Simulation summary

α-cristobalite SiO₂(101) surface with 4.9 single silanol groups per nm², band of the umbrella of SiH3 bonded to O (mixed with the O-Si stretch of SiH3 bonded to O; the lower in wavenumber of 2 such; one mode per cell) at the reacting site after the step Hf-O-H* + SiH3(NiPr2) → Hf-O-SiH3* + HNiPr2 (earlier: HfCl4 binds at O-H and loses Cl as HCl, then H2O replaces the grafted group's Cl with OH, releasing HCl (three times)), 1.6 nm² per periodic cell by r2SCAN+rVV10 (remark: the product may have lower forms) => share of the named motion in the band 62 %
aqueous [WOCl(OH)2(H2O)2], distorted octahedral, doublet by B3LYP-D4/C-PCM with no outer waters => highest harmonic wavenumber 3821 cm-1
bare Cu(111), HfCl4 adsorbed on a full inhibitor layer of 3-hexyne (bound by hexyne → C6H9* + ½ H2; 2.7 per nm²), 1.48 nm² cell by transition-state theory on optB88-vdW//r2SCAN+rVV10 (remark: not checked against measurements; the inhibitors move aside, over an unknown barrier; with estimated vibrations) => Arrhenius activation energy of molecular desorption (250 °C) 0.83 eV, log10 of the rate constant of molecular desorption in s⁻¹ (150 °C) 6.9, log10 of the rate constant of molecular desorption in s⁻¹ (250 °C) 8.8, log10 of the rate constant of molecular desorption in s⁻¹ (350 °C) 10.1
Mn–Lu pair (neutral atoms, isolated), lowest state found, E(AB) − E(A) − E(B) by scalar-relativistic CCSD(T) (remark: not checked against measurements) => interaction energy (0.3 Å apart) 9793.9 eV, interaction energy (0.35 Å apart) 6504.4 eV, interaction energy (0.4 Å apart) 4399.4 eV, interaction energy (0.8 Å apart) 357.5 eV, interaction energy (0.9 Å apart) 203.8 eV, interaction energy (1 Å apart) 119.8 eV
O_i in a-In-Ga-Zn-O (In:Ga:Zn = 10:1:1), site relaxing to a peroxide at q = 0, first O: d(O–In) = 2.23, 2.25 Å, second O: d(O–Zn) = 1.97 Å, d(O–In) = 2.26, 2.41 Å by HISS (remark: a learned potential made the glass; not checked against measurements, and a related check on crystals missed; one site in one model) => transition level below conduction band (0/-2) 0.77 eV, transition level above valence band (0/-2) 2.21 eV
a-In-Ga-O (cation ratio In:Ga = 1:1), Ga atom (with a share of the trapped electrons; neighbours O at 1.82, 1.86 and 1.90 Å; nearest metal In at 2.60 Å; 4.5 Å from the defect) at interstitial H (charge -1; as a hydroxyl; nearest metals Ga at 2.5 Å, In at 2.6 Å, In at 2.8 Å, In at 2.9 Å and In at 3.0 Å) by r²SCAN (remark: such values missed their lab check; a learned potential made the glass; metals trap two of the electrons, and in HSE06 such forms are almost never as stable as charge +1; includes a lasting rearrangement of the glass) => quadrupole coupling C_Q of ⁷¹Ga 11.9 MHz, field-gradient asymmetry η 0.42
H₂* dissociation to 2 H* on Ru(0001) pre-covered with 7.9 H atoms/nm², slab cell with a surface area of 1.02 nm² by rev-vdW-DF2 (remark: this method missed its lab check on clean surfaces' barriers) => activation barrier from the adsorbed reactant 0.14 eV, reverse activation barrier from the separately adsorbed products 0.80 eV, energy of the transition state relative to the gas-phase reactant -0.39 eV, energy of the transition state less that on the clean surface, both relative to the gas 0.10 eV
cubic gallium phosphide (F4̄3m, no. 216), N substituting for P at the (110) antiphase boundary, after a lateral shift from the ideal structure, charge state 0 by r2SCAN (VASP) => relaxation volume (far from the fault) -21.3 Å³
amorphous oxide with a metal composition of In:Ga:Zn = 5:1:6, Zn atom (bonded to 4 O; 3.87 Å from the defect) at an O vacancy holding one H (charge +1; as H on metal; the missing O was bonded to 2 In and 2 Zn; nearest metals Zn at 2.2 Å, In at 2.2 Å, Zn at 2.6 Å, Zn at 2.6 Å and In at 2.7 Å) by r²SCAN (remark: such values missed their lab check; a learned potential made the glass) => quadrupole coupling C_Q of ⁶⁷Zn -12.3 MHz, field-gradient asymmetry η 0.84
gaseous PMe, name: methylphosphorus by r2SCAN-D4//ωB97X-D3(BJ) (remark: not checked against measurements) => vertical ionization energy 9.17 eV, adiabatic ionization energy 8.96 eV, vertical electron affinity 0.47 eV, adiabatic electron affinity 0.55 eV, anion vertical detachment energy 0.55 eV
a shorted capacitor of wurtzite Al0.67Sc0.33N (0001) on Pt(111) and under Al(111), 8 cation planes thick, ordered alloy with zigzag chains of the rarer cation, fcc Pt and fcc Al strained to fit the film, abrupt single-domain model by PBEsol with a finer k-mesh on r2SCAN+rVV10 geometries (remark: not checked against measurements; an electrode reconstructed) => energy difference between the polarities (polarized up minus down) 2.04 J/m²
zinc-blende SiGe, fluorine-hydrogen pair (Fᵢ–Hᵢ), an ordered alloy, charge 0, C3v symmetry, atom: the defect's H, with 1 Ge and 1 Si as neighbours by r²SCAN => bond angle Ge-H-Si 180 degrees